DFT results

formula; space group; theory; remark; result
AgCoF3; P-1; r²SCAN+U; -; "elastic tensor component C44 7.6 GPa; elastic tensor component C55 7.6 GPa; elastic tensor component C66 13.9 GPa; elastic tensor component C14 0.3 GPa; elastic tensor component C15 2.1 GPa; elastic tensor component C16 -0.4 GPa"
La4Cu4O4SeS3; P4mm; r²SCAN; -; "elastic tensor component C11 158 GPa; elastic tensor component C12 67.5 GPa; elastic tensor component C13 60.2 GPa; elastic tensor component C33 111 GPa; elastic tensor component C44 37.5 GPa; elastic tensor component C66 64.1 GPa"
Ti5Ta; P-62m; r²SCAN; elastically unstable; "elastic tensor component C11 135 GPa; elastic tensor component C12 165 GPa; elastic tensor component C13 84.5 GPa; elastic tensor component C33 221 GPa; elastic tensor component C44 34.9 GPa"
ordered Zr4.5Ti0.5In; P4/mmm; r²SCAN; -; "elastic tensor component C11 136 GPa; elastic tensor component C12 82.7 GPa; elastic tensor component C13 77.0 GPa; elastic tensor component C33 144 GPa; elastic tensor component C44 66.3 GPa; elastic tensor component C66 71.5 GPa"
Cr2Rh3Zn; Pmmm; r²SCAN; -; "elastic tensor component C44 127 GPa; elastic tensor component C55 78.7 GPa; elastic tensor component C66 139 GPa"
C10H9ClO2; P-1; r²SCAN+rVV10; -; "elastic tensor component C11 41.1 GPa; elastic tensor component C12 15.6 GPa; elastic tensor component C13 10.7 GPa; elastic tensor component C22 16.8 GPa; elastic tensor component C23 8.5 GPa; elastic tensor component C33 23.8 GPa"
Ir4ZnB3; Pmmm; r²SCAN; -; "elastic tensor component C44 49.1 GPa; elastic tensor component C55 51.5 GPa; elastic tensor component C66 96.0 GPa"
AgAlSiS4; I-4; r²SCAN; -; "elastic tensor component C11 65.6 GPa; elastic tensor component C12 23.3 GPa; elastic tensor component C13 40.2 GPa; elastic tensor component C33 62.5 GPa; elastic tensor component C44 27.1 GPa; elastic tensor component C66 22.6 GPa"
Rb2TiSi3O9; P63/m; r²SCAN; -; "elastic tensor component C11 146 GPa; elastic tensor component C12 22.8 GPa; elastic tensor component C13 49.5 GPa; elastic tensor component C33 198 GPa; elastic tensor component C44 48.4 GPa"
NiAlW2O8; P1; r²SCAN+U; -; "elastic tensor component C24 0.0 GPa; elastic tensor component C25 17.5 GPa; elastic tensor component C26 6.0 GPa; elastic tensor component C34 6.7 GPa; elastic tensor component C35 20.8 GPa; elastic tensor component C36 -0.4 GPa"
La6Ge2TeSe3; C2/m; r²SCAN+rVV10; -; elastic tensor component C46 -10.2 GPa
tetragonal indium(II) telluride; I4/mcm; r²SCAN+rVV10; -; "elastic tensor component C11 38.1 GPa; elastic tensor component C12 14.4 GPa; elastic tensor component C13 16.7 GPa; elastic tensor component C33 64.0 GPa; elastic tensor component C44 15.8 GPa; elastic tensor component C66 16.5 GPa"
ordered TiGe0.5Si0.5; P21/m; r²SCAN; -; "elastic tensor component C44 139 GPa; elastic tensor component C55 87.0 GPa; elastic tensor component C66 79.9 GPa; elastic tensor component C15 3.9 GPa; elastic tensor component C25 1.2 GPa; elastic tensor component C35 2.1 GPa"
zinc bichromate (ZnCr2O7); P21; r²SCAN; -; "elastic tensor component C44 11.7 GPa; elastic tensor component C55 13.4 GPa; elastic tensor component C66 5.3 GPa; elastic tensor component C15 -7.3 GPa; elastic tensor component C25 -0.1 GPa; elastic tensor component C35 0.0 GPa"
CrTi2O5; P-1; r²SCAN+U; -; "elastic tensor component C45 8.1 GPa; elastic tensor component C46 -2.3 GPa; elastic tensor component C56 0.3 GPa"
SnIrTe4; C2/m; r²SCAN+rVV10; -; elastic tensor component C46 -10.2 GPa
Ni6AuZn2; C2/m; r²SCAN; -; "elastic tensor component C11 275 GPa; elastic tensor component C12 156 GPa; elastic tensor component C13 128 GPa; elastic tensor component C22 235 GPa; elastic tensor component C23 157 GPa; elastic tensor component C33 247 GPa"
ZnVP2O7; P21/c; r²SCAN+U; -; "elastic tensor component C44 52.4 GPa; elastic tensor component C55 67.0 GPa; elastic tensor component C66 71.3 GPa; elastic tensor component C15 -19.9 GPa; elastic tensor component C25 -26.7 GPa; elastic tensor component C35 26.2 GPa"
manganoquadratite (AgMnAsS3); -; r²SCAN; -; "elastic tensor component C11 74.9 GPa; elastic tensor component C12 44.2 GPa; elastic tensor component C13 29.9 GPa; elastic tensor component C33 81.0 GPa; elastic tensor component C44 12.2 GPa; elastic tensor component C66 24.9 GPa"
BaGaAlO4; C2; r²SCAN; -; "elastic tensor component C11 123 GPa; elastic tensor component C12 63.5 GPa; elastic tensor component C13 49.8 GPa; elastic tensor component C22 117 GPa; elastic tensor component C23 49.5 GPa; elastic tensor component C33 139 GPa"
Mn6O5F7; C2; r²SCAN+U; -; elastic tensor component C46 25.1 GPa
Ru2O3F3; R-3; r²SCAN; -; "elastic tensor component C11 153 GPa; elastic tensor component C12 27.5 GPa; elastic tensor component C13 58.9 GPa; elastic tensor component C33 113 GPa; elastic tensor component C44 89.3 GPa; elastic tensor component C14 44.3 GPa"
FeInO3; R-3; r²SCAN+U; -; "elastic tensor component C11 325 GPa; elastic tensor component C12 164 GPa; elastic tensor component C13 129 GPa; elastic tensor component C33 270 GPa; elastic tensor component C44 74.2 GPa; elastic tensor component C14 9.8 GPa"
KW3Cl9; P-31m; r²SCAN+U; -; "elastic tensor component C11 25.8 GPa; elastic tensor component C12 9.3 GPa; elastic tensor component C13 6.4 GPa; elastic tensor component C33 32.2 GPa; elastic tensor component C44 5.3 GPa; elastic tensor component C15 0.2 GPa"
Gd2Cu2In; P4/mbm; r²SCAN; -; "elastic tensor component C11 115 GPa; elastic tensor component C12 51.6 GPa; elastic tensor component C13 60.1 GPa; elastic tensor component C33 100 GPa; elastic tensor component C44 50.2 GPa; elastic tensor component C66 42.8 GPa"
VAu5; Cmmm; r²SCAN; -; "elastic tensor component C44 61.2 GPa; elastic tensor component C55 41.4 GPa; elastic tensor component C66 35.6 GPa"
C8H5NO8U; C2/c; r²SCAN+rVV10; -; "elastic tensor component C44 9.8 GPa; elastic tensor component C55 21.1 GPa; elastic tensor component C66 10.7 GPa; elastic tensor component C15 19.1 GPa; elastic tensor component C25 14.9 GPa; elastic tensor component C35 17.3 GPa"
YZr2In; Cmcm; r²SCAN; -; "elastic tensor component C11 75.3 GPa; elastic tensor component C12 53.0 GPa; elastic tensor component C13 69.1 GPa; elastic tensor component C22 139 GPa; elastic tensor component C23 39.0 GPa; elastic tensor component C33 98.1 GPa"
C9H8BrNO2; P-1; r²SCAN+rVV10; -; "elastic tensor component C11 23.5 GPa; elastic tensor component C12 8.0 GPa; elastic tensor component C13 21.8 GPa; elastic tensor component C22 16.2 GPa; elastic tensor component C23 6.2 GPa; elastic tensor component C33 34.6 GPa"
NaI3O8; P-4; r²SCAN; -; "elastic tensor component C11 37.9 GPa; elastic tensor component C12 9.6 GPa; elastic tensor component C13 10.0 GPa; elastic tensor component C33 35.6 GPa; elastic tensor component C44 8.3 GPa; elastic tensor component C66 17.4 GPa"
Mn3Sn3Te2O16; Cm; r²SCAN+U; -; "elastic tensor component C44 45.4 GPa; elastic tensor component C55 46.3 GPa; elastic tensor component C66 47.5 GPa; elastic tensor component C15 14.6 GPa; elastic tensor component C25 2.0 GPa; elastic tensor component C35 15.5 GPa"
C12H6O2Br4; C2; r²SCAN+rVV10; -; "elastic tensor component C44 7.4 GPa; elastic tensor component C55 11.0 GPa; elastic tensor component C66 2.6 GPa; elastic tensor component C15 -0.3 GPa; elastic tensor component C25 0.5 GPa; elastic tensor component C35 0.1 GPa"